We ran HSE06 on tetragonal ZnBeTe2 in I-42d, no. 122 and found that its p-type Fermi surface complexity factor calculated with the HSE06 hybrid functional is 2.1, its smallest eigenvalue of the HSE06 hole effective mass tensor is 0.43 m0, its HSE06-calculated hole mass m_h along the highest-mass direction is 0.43 m0, its min[E_VB1(k) − E_VB2(k)] for the top two valence bands near the VBM (HSE06) is 0.00 eV, its assured valence-band Fermi surface complexity factor N_v*K* from HSE06 is 2.1 and its assured HSE06 hole DOS effective mass is 0.70 m0.